sulvanite copper niobium sulfide [No. 215]
functional: GGA-PBE
hole mass (harmonic mean over directions): 0.833 m_e

Al2O8PTa [No. 3]
functional: r²SCAN
hole mass (harmonic mean over directions): 1.773 m_e

beryllium selenide (BeSe) [No. 136]
functional: GLLB-SC
hole mass (harmonic mean over directions): 0.581 m_e

GaAlS3 [R-3]
functional: GGA-PBE
hole mass (harmonic mean over directions): 0.639 m_e

O6Pb2SnTi [No. 99], (110) biaxial strain, ε_∥ = +3.6%, ε_⊥ = 0
functional: GGA-PBE
hole mass (harmonic mean over directions): 0.716 m_e

Hf5S3Se7 [Cm]
functional: rev-vdW-DF2
hole mass (harmonic mean over directions): 0.264 m_e

GaO4ScZn [No. 160]
functional: LDA
hole mass (harmonic mean over directions): 0.806 m_e

lanthanum tantalate (LaTaO4) [No. 115]
functional: GGA-PBE
hole mass (harmonic mean over directions): 3.156 m_e

In8SSe7 [No. 156], strained +2.25% in shear between [11-20] and [0001]
functional: PBE+D3(BJ)
hole mass (harmonic mean over directions): 0.110 m_e
energy relative to the unstrained cell: 0.465 meV/atom
shear stress: 0.228 GPa

PPbS3 [No. 14]
functional: GGA-PBEsol
hole mass (harmonic mean over directions): 0.909 m_e

Ga3InS4 [No. 156]
functional: LDA
hole mass (harmonic mean over directions): 0.323 m_e

AsGa2P [No. 8], uniaxial [001] strain of -0.8%
functional: GGA-PBEsol
hole mass (harmonic mean over directions): 0.178 m_e
energy relative to the unstrained cell: 0.501 meV/atom
uniaxial stress, positive in tension: -0.838 GPa

Se3TeZn4 [No. 156]
functional: WC
hole mass (harmonic mean over directions): 0.261 m_e

WSe3 [P4/ncc], -3% biaxial strain in the (001) plane, other dimensions held
functional: GFN1-xTB (tight binding)
remark: doubtful: it relaxed to a cell whose proportions differ from the given one's by over 8%
hole mass (harmonic mean over directions): 1.017 m_e
energy relative to the unstrained cell: 29.73 meV/atom
mean in-plane stress, positive in tension: -6.467 GPa

Ba3PbS4 [No. 221]
functional: r²SCAN
hole mass (harmonic mean over directions): 0.277 m_e

α-quartz silica, external pressure of 6 GPa
functional: GGA-PBEsol
remark: doubtful
hole mass (harmonic mean over directions): 3.434 m_e

barium metaplumbate (BaPbO3) [No. 74]
functional: LDA
hole mass (harmonic mean over directions): 1.542 m_e

GaN4Sc3 [No. 215]
functional: revTPSS
hole mass (harmonic mean over directions): 2.469 m_e

NbO6Pb2Sc [No. 25]
functional: GGA-PBE
remark: doubtful
hole mass (harmonic mean over directions): 0.623 m_e

MgSiO3 [C2/m]
functional: r²SCAN+D3(BJ)
hole mass (harmonic mean over directions): 2.708 m_e

CdMgTe3Zn [No. 156]
functional: r²SCAN
hole mass (harmonic mean over directions): 0.284 m_e

anatase hafnium oxide, external pressure of 9 GPa
functional: r²SCAN
remark: doubtful
hole mass (harmonic mean over directions): 0.979 m_e

zirconium germanate (ZrGeO4) [No. 51]
functional: PBE+rVV10L
hole mass (harmonic mean over directions): 2.198 m_e

Al2InN3 [No. 36]
functional: GGA-PBEsol
hole mass (harmonic mean over directions): 0.559 m_e

CaI6Pb2 [No. 156]
functional: PBE+D3(BJ)
hole mass (harmonic mean over directions): 0.891 m_e

HgP2Sr2 [No. 72]
functional: GGA-PBE
hole mass (harmonic mean over directions): 0.296 m_e

HfZrTiSiO8 [P2], +2% biaxial strain in the (100) plane, other dimensions held
functional: GGA-PBEsol
remark: doubtful
hole mass (harmonic mean over directions): 3.279 m_e

H4KN2Na [No. 6], external pressure of 4.5 GPa
functional: mBJ
remark: doubtful
hole mass (harmonic mean over directions): 2.286 m_e

Ba2SnTiO6 [P4/mmm], -1% biaxial strain in the (110) plane
functional: GGA-PBEsol
remark: doubtful
hole mass (harmonic mean over directions): 1.134 m_e

AlGaInO6Y [No. 146], biaxial ε_∥ = +0.5%, (0001) plane
functional: r²SCAN+D3(BJ)-ATM
hole mass (harmonic mean over directions): 2.232 m_e

digallium pentatelluride (Ga2Te5) [No. 87]
functional: optB88-vdW
hole mass (harmonic mean over directions): 0.293 m_e

GaO3Sc [No. 160]
functional: GGA-PBE
hole mass (harmonic mean over directions): 0.640 m_e